We ran r2SCAN on the recoil ejection of N from the surface of TiN(111), with a full layer of O in the places of the next N (N atom 2.18 Å below the topmost atom, with 6 N-Ti bonds to the surface, recoil along the outward surface normal, 0.93 nm² cell, 0 K) and found that its ⟨d(N-Ti)⟩ to the surface before the kick is 2.13 angstrom, its pre-kick Bader charge of the kicked N is -1.75 e and its mean partial charge from Bader analysis on the titanium attached to it before momentum transfer is 1.89 e.